Computed values

formula  space group  case  theory  lattice parameter c [Å]  crystallographic density D_x [g cm⁻³]  average nearest-neighbour interatomic distance [Å]  shortest bond length from In to its first coordination sphere [Å]  longest center-to-vertex distance in the In coordination polyhedron [Å]  out-of-plane strain normal to (10-10) [%]
KCoNiIn9  P-6m2  +2.4% biaxial strain in the (10-10) plane  PBEsol  4.370  6.933  2.786  2.495  3.270  -1.718